DFT results

compound	symmetry	theory	remark	energy of mixing from Sc4IrCu2In and Sc4IrAu2In in the R-3m structure [meV/atom]
Sc4IrCuAuIn	P2/m, monoclinic	optB88-vdW	doubtful: it includes the strain energy of another functional's geometry	1.742
Sc8Ir2CuAu3In2	Pm	HISS+SOC	doubtful: it includes the strain energy of another functional's geometry	0.253